When AuCu3-type LaSn3 is calculated with PBEsol + Boltzmann transport (remark: the same calculation in r2SCAN missed its lab check; the lattice has imaginary phonons at 295 K in one or more functionals), the phonon contribution to the electrical resistivity at 295 K is 19.2 uOhm cm, the phonon contribution to the electrical resistivity at 373 K is 24.2 uOhm cm and the phonon contribution to the electrical resistivity at 673 K is 42.7 uOhm cm.

When the aqueous equilibrium [Cu(C2HO4)(H2O)5]⁺ ⇌ [Cu(C2O4)(H2O)4] + H2O + H⁺ (ligand, in any protonation state: oxalate) is calculated with ωB97M-V/SMD//B3LYP-D4 with no outer waters and a literature proton hydration energy (remark: this method missed its lab check; the method's mean absolute error on like measurements is 4.1 log units), the negative base-10 logarithm of the acid dissociation constant at 25 °C is -6.0 and the standard Gibbs energy of reaction (ΔrG°) at 25 °C is -34.1 kJ/mol.

We ran non-spin-polarized r2SCAN+rVV10//rev-vdW-DF2 in VASP on *MoO2Br2 → *MoO2Br + *Br over Mo(111) (remark: the same calculation in rev-vdW-DF2 missed its lab check; these minima needn't be the lowest) and found that its forward activation energy from the local minimum immediately preceding the transition state is 0.079 eV and its reverse barrier from the local minimum just after the transition state is 0.004 eV.

When H-covered Ir(111) at a coverage of 3.9 H atoms/nm², starting from the clean surface (0.76 nm^2 surface supercell) is calculated with r2SCAN+rVV10, the mean Bader charge before modification of surface Ir bonded to 1 H of the added atoms is -0.07 e, the average Bader charge on surface Ir atoms with 1 added H, after surface modification is 0.00 e, the mean Ir–Ir back-bond length before modification, for back bonds that stay intact, surface Ir bonded to 1 of the added H is 2.699 Å and the mean bond distance from surface Ir carrying 1 added H to its back-bonded Ir neighbors, intact bonds, after modification is 2.725 Å.

When the reaction Al(EtCp)I* → Al(EtCp)* + I* on Al/Ir-terminated IrAl(110) is calculated with rev-vdW-DF2 (remark: this method missed its lab check; the barrier may be far too high, as the path may not begin at the reactant's lowest pose; no saddle, as the path falls straight to the products), the forward barrier on the proposed reaction coordinate, measured from the adsorbed reactant is 0.55 eV.

When the gas-phase dissociation ZnCl(O2CH) → ZnCl + O2CH is calculated with r2SCAN-D4//ωB97X-D3(BJ) (remark: not checked against measurements), the BDE(0 K) is 4.10 eV.

We ran PBEsol ΔSCF on r2SCAN+rVV10 geometries on a surface Hf atom (bonded to 7 O, and to Cl of the adsorbate; 2.0 Å below the adsorbate-free surface's top heavy atom) beside intact adsorbed Si2Cl6 on HfO2(-111) (monoclinic, hydroxylated, 2.3 terminal OH nm⁻² + 2.3 bridging OH nm⁻²) (surface concentration Γ = 0.76 nm⁻²) (remark: its lab check passed, but had no case like this; partly dissociated, with a bond stretched by over 18%; at best metastable, as a reacted form is lower; less sure for a transition metal in a compound) and found that its Hf 4f7/2 chemical shift referenced to the substrate's own Hf 4f7/2 line is 0.20 eV.

When a Ga atom (bonded to 4 O; 3.72 Å from the defect) at an O vacancy holding one H (charge +1; as H on metal; the missing O was bonded to 2 Ga and 1 Zn; nearest metals Zn at 1.9 Å, Ga at 2.1 Å, Ga at 2.2 Å, Ga at 3.2 Å and Zn at 3.2 Å) in gallium zinc oxide (amorphous, 1 Ga per 1 Zn) is calculated with DFT (r2SCAN) (remark: not checked against measurements; a learned potential made the glass; without the cell's charged background, about 0.2 eV higher per unit of positive charge; with the core hole its sign may differ), the initial-state Ga 1s core-level binding energy shift relative to the Ga average in the defect-free film is 0.07 eV and the initial-state Ga 1s core-level binding energy shift relative to the same atom in the defect-free structure is -0.03 eV.

We ran r2SCAN+rVV10 on (Li, In) co-doped layered hexagonal ZnO with 8.33% Li and 8.33% In on the cation sites, layers held flat (zero stress, one Zn40Li4In4O48 special quasirandom structure (SQS)) and found that its effective coordination number of oxygen is 4.4 and its mean interatomic distance from O to its bonded neighbors is 2.031 Å.

When the etch step (*Ge)3GeBr + HBr(g) → (*Ge)2GeBr2 + *GeH (HBr breaking the Ge-Ge back bond) on Br/Ge(111) at a coverage of one Br on every top-layer Ge atom (supercell cross-section 1.25 nm²) is calculated with HSE06-D3(BJ)//r2SCAN+rVV10 (remark: not checked against measurements), the adsorption energy ΔE_ads of the unreacted species (more negative = more strongly bound) is -0.22 eV and the energy of the product state with respect to the non-interacting reactants is 1.84 eV.

When the gas-phase dissociative electron attachment e⁻ + AsH2(vinyl) → AsH2⁻ + C2H3 is calculated with B2GP-PLYP-D3(BJ)//ωB97X-D3(BJ) (remark: not checked against measurements), the thermochemical onset at 0 K is 1.90 eV.

We ran HSE06 on r2SCAN geometries on an O atom (bonded to 2 In, 1 Ga and 1 Zn; 2.96 Å from the defect) at interstitial H (charge -1; as H on metal; nearest metals Zn at 1.7 Å, Zn at 1.8 Å, Zn at 2.7 Å, Zn at 3.1 Å and Zn at 3.2 Å) in amorphous oxide with a metal composition of In:Ga:Zn = 5:1:6 (remark: such values missed their lab check; a learned potential made the glass; usually not the lowest form at this charge) and found that its C_Q(¹⁷O) is -2.78 MHz.